Simulation summary

transition state for diffusion of H into the Al-terminated γ-TiAl(110) surface, indices of the four-atom cell, 1.5 H atoms/nm², between its most stable site up to 2.15 Å deep and that 2.15 to 5 Å deep by rev-vdW-DF2 => h_H above the clean-surface top atomic plane -4.70 angstrom, H–Al NN distance 1.71 angstrom, H–Ti NN distance 1.73 angstrom, q_Bader(H) -0.88 e